## tetragonal ordered GeTe₀.₄S₁.₆ (space group I-4), (121) slab
r²SCAN results
remark: may be polar
surface energy: 0.43 J/m2

## cubic Ac₄Si₃ (space group I-43d), (321) slab
r2SCAN+rVV10 results
surface energy: 1.05 J/m2

## Mg4ON2 (space group Fd-3m), (310) surface
r2SCAN+rVV10 results
remark: may be polar
surface energy: 1.78 J/m2

## orthorhombic CuZn₂₃O₂₄ (space group Cmmm), (021) slab
r²SCAN results
surface energy: 0.99 J/m2